DFT results

* AlSbSiS (P3m1): r2SCAN+D3(BJ) volume 25.4 Å³ per atom
* BeMgGe2AsP3 (P1): DFT (PBEsol) volume 20.1 Å³ per atom